bixbyite In2O3 (Ia-3), defect pair of Mg at the In position and F at the O position, charge +1, spin 1/2, on the In site with 6 O at a mean 2.18 Å, about C1 symmetry, nucleus: In with 5 O at 2.08 to 2.19 Å, 2.57 Å from the atom with the most spin by DD-PBE0 on HSE06 geometries -> quadrupolar coupling constant C_Q of ¹¹⁵In 135 MHz, Voronoi atomic spin population ρ -0.005 electrons